Computed values

Compound	Symmetry	Case	Theory	Remark	Result
La12AsPS10	C2/m	-	r2SCAN	-	average nearest-neighbor distance around P (CN = 6) 2.932 Å; average nearest-neighbor distance around As (CN = 6) 2.987 Å
Ca2Pd3Ag	R-3m	Y substituting for Ca, 25% Y	WC	-	density of electronic states g(E) within roughly 0.4 eV on either side of the Fermi level 0.430 states/eV per atom
CoTeS	P3m1	2D sheet, 1-layer	SevenNet-0 (machine-learned potential)	doubtful: it includes the strain energy of another functional's geometry	E_form -0.25 eV atom⁻¹
alpha-Mg2C3	-	Re on the Mg site, 4.17% Re-doped	r²SCAN+D3(BJ)	-	net spin magnetic moment per cell 1 μB; maximum spin magnetic moment on a single atom 0.352 μB
Ba6Ga5N (barium gallium nitride)	R-3c	-	HSE06	-	density of electronic states g(E) within roughly 0.4 eV on either side of the Fermi level 0.416 states/eV per atom
W3MoS6Se2	P-6m2	neutral Se vacancy, 36-atom cell, from the pure elements	LDA	doubtful: it includes the strain energy of another functional's geometry	E_form 2.89 eV
MnAuO3 (manganese gold oxide)	P2_1/m	neutral interstitial H, 30-atom cell, chemical potentials of the pure elements	HSE06	not the ground state; doubtful: it includes the strain energy of another functional's geometry	E_form -0.42 eV
Ti-Ag compound Ti2Ag	I4/mmm	Na on the Ag site, 1/9 substitution	r²SCAN+D3(BJ)-ATM	-	density of electronic states g(E) within roughly 0.4 eV on either side of the Fermi level 0.779 states/eV per atom
Pd3In	Pm-3m	V substituting for In, 1 in 8	HSE06	-	density of electronic states g(E) within roughly 0.4 eV on either side of the Fermi level 0.448 states/eV per atom
TiHf5NbC7 (titanium hafnium niobium carbide)	Cm	B on the C site (site 2 of 7), 1/21 substitution	r²SCAN+SOC	-	density of electronic states g(E) within roughly 0.4 eV on either side of the Fermi level 0.175 states/eV per atom
Ru-Pt compound Ru4Pt3	I4/mmm	(110) face, 9.5 Å slab	LDA	-	work function Φ 5.27 eV
Y-Ru-Ga compound Y5Ru4Ga	P4/mmm	neutral vacant Y site (13-fold site), 40 atoms/cell	r2SCAN	-	density of electronic states g(E) within roughly 0.4 eV on either side of the Fermi level 0.666 states/eV per atom